GaP (110) on Ga₂Te₅ (101); r²SCAN+rVV10; work of separation: 0.91 J/m²; shortest distance across: 2.37 Å; interface dipole: 0.11 eV
NiB (110) contact on CoAsS (010); r²SCAN+rVV10 with HSE06 band edges (remark: this method failed a lab check: a barrier's change between two metals on one substrate); electron barrier: 0.76 eV; hole barrier: 1.03 eV
AlInAs₂ (112) [zincblende (110)] on a ZnGeAs₂ (110) substrate, lattice match 2; r²SCAN+rVV10 with HSE06 band edges (remark: not checked against measurements); valence offset (film less substrate): -0.23 eV; conduction offset (film less substrate): 0.15 eV
interface between largely disordered Tc₃Ba and amorphous ZrO₂, interfacial oxygen 7 nm⁻²; r2SCAN meta-GGA (remark: a learned potential made the glass); work function of the parted electrode: 2.601 eV